Simulation summary

When the Cs-Ra-Pt compound Cs₂Ra₂Pt₃ in I2₁3 is calculated with r2SCAN with spin-orbit coupling, the r²SCAN spin-splitting energy ΔE at the VBM is 32 meV, the Rashba parameter at the VBM (r2SCAN) is 0.35 eV Å, the single-axis spin fraction at the valence band edge in r²SCAN is 99 %, the overall uniaxial spin fraction at the valence band maximum in r²SCAN is 33 % and the spin splitting at the bottom of the conduction band with the r2SCAN meta-GGA is 96 meV.
When Pb3Te2Br2 in R-3m is calculated with r2SCAN with spin-orbit coupling, the r²SCAN spin-splitting energy ΔE at the VBM is 0.000 meV, the Rashba parameter at the VBM (r2SCAN) is 0.00 eV Å, the spin splitting at the bottom of the conduction band with the r2SCAN meta-GGA is 0.000 meV, the CBM Rashba splitting parameter calculated with r²SCAN is 0.00 eV Å and the ΔE_valley (VBM, r2SCAN) is 0.000 meV.
We ran r2SCAN with spin-orbit coupling on CrVO4-type O₄PTl and found that its r²SCAN spin-splitting energy ΔE at the VBM is 0.000 meV, its Rashba parameter at the VBM (r2SCAN) is 0.00 eV Å, its spin splitting at the bottom of the conduction band with the r2SCAN meta-GGA is 0.000 meV, its CBM Rashba splitting parameter calculated with r²SCAN is 0.00 eV Å and its ΔE_valley (VBM, r2SCAN) is 0.000 meV.
We ran r2SCAN with spin-orbit coupling on antifluorite Rb2O in Fm-3m and found that its r²SCAN spin-splitting energy ΔE at the VBM is 0.000 meV, its Rashba parameter at the VBM (r2SCAN) is 0.00 eV Å, its spin splitting at the bottom of the conduction band with the r2SCAN meta-GGA is 0.000 meV, its CBM Rashba splitting parameter calculated with r²SCAN is 0.00 eV Å and its ΔE_valley (VBM, r2SCAN) is 0.000 meV.
When BaBiIO₂ in Cmcm is calculated with r2SCAN with spin-orbit coupling, the r²SCAN spin-splitting energy ΔE at the VBM is 0.000 meV, the Rashba parameter at the VBM (r2SCAN) is 0.00 eV Å, the spin splitting at the bottom of the conduction band with the r2SCAN meta-GGA is 0.000 meV, the CBM Rashba splitting parameter calculated with r²SCAN is 0.00 eV Å and the ΔE_valley (VBM, r2SCAN) is 0.000 meV.
We ran r2SCAN with spin-orbit coupling on BrI₃Zr₂ in Cm and found that its r²SCAN spin-splitting energy ΔE at the VBM is 10 meV, its spin splitting at the bottom of the conduction band with the r2SCAN meta-GGA is 2 meV and its ΔE_valley (VBM, r2SCAN) is 10 meV.
When Rb₂Te₂ (rubidium telluride) in P2/m is calculated with r2SCAN with spin-orbit coupling, the r²SCAN spin-splitting energy ΔE at the VBM is 0.000 meV, the Rashba parameter at the VBM (r2SCAN) is 0.00 eV Å, the spin splitting at the bottom of the conduction band with the r2SCAN meta-GGA is 0.000 meV, the CBM Rashba splitting parameter calculated with r²SCAN is 0.00 eV Å and the ΔE_valley (VBM, r2SCAN) is 0.000 meV.
When ClINbSe₂ in P-1 is calculated with r2SCAN with spin-orbit coupling, the r²SCAN spin-splitting energy ΔE at the VBM is 0.000 meV, the Rashba parameter at the VBM (r2SCAN) is 0.00 eV Å, the spin splitting at the bottom of the conduction band with the r2SCAN meta-GGA is 0.000 meV, the CBM Rashba splitting parameter calculated with r²SCAN is 0.00 eV Å and the ΔE_valley (VBM, r2SCAN) is 0.000 meV.
We ran r2SCAN with spin-orbit coupling on B₂BiO₆Sb in Pc and found that its r²SCAN spin-splitting energy ΔE at the VBM is 78 meV, its Rashba parameter at the VBM (r2SCAN) is 0.26 eV Å, its single-axis spin fraction at the valence band edge in r²SCAN is 80 %, its overall uniaxial spin fraction at the valence band maximum in r²SCAN is 80 % and its spin splitting at the bottom of the conduction band with the r2SCAN meta-GGA is 170 meV.
We ran r2SCAN with spin-orbit coupling on AgBrHgS in Pmc2₁ and found that its r²SCAN spin-splitting energy ΔE at the VBM is 42 meV, its spin splitting at the bottom of the conduction band with the r2SCAN meta-GGA is 0.000 meV, its CBM Rashba splitting parameter calculated with r²SCAN is 0.02 eV Å and its ΔE_valley (VBM, r2SCAN) is 42 meV.
We ran r2SCAN with spin-orbit coupling on Fr2AgAsBr6 in P4mm and found that its r²SCAN spin-splitting energy ΔE at the VBM is 0.000 meV, its Rashba parameter at the VBM (r2SCAN) is 0.08 eV Å, its single-axis spin fraction at the valence band edge in r²SCAN is 50 %, its overall uniaxial spin fraction at the valence band maximum in r²SCAN is 50 % and its spin splitting at the bottom of the conduction band with the r2SCAN meta-GGA is 1 meV.
We ran r2SCAN with spin-orbit coupling on the Cs-Hg-Sn compound Cs₂HgSn in C2 and found that its r²SCAN spin-splitting energy ΔE at the VBM is 17 meV, its spin splitting at the bottom of the conduction band with the r2SCAN meta-GGA is 81 meV, its CBM Rashba splitting parameter calculated with r²SCAN is 0.99 eV Å, its fraction of the CBM spin texture along a single axis (r2SCAN) is 100 % and its r²SCAN-calculated overall uniaxial share of spin polarisation at the conduction band edge is 95 %.